First-principles data

crystal	space group	functional	result
perovskite NaOsO₃	-	DFT (r2SCAN)	m_e* along b 0.52 mₑ; conduction-band effective mass along a 0.53 mₑ; effective electron mass in the c direction 0.55 mₑ
TaNbO₂N₂	#12	DFT (r2SCAN)	m_e* along b 0.56 mₑ; effective electron mass at 20° to the [101] direction 2.2 mₑ; effective electron mass at 16° to the [101̄] direction 5.6 mₑ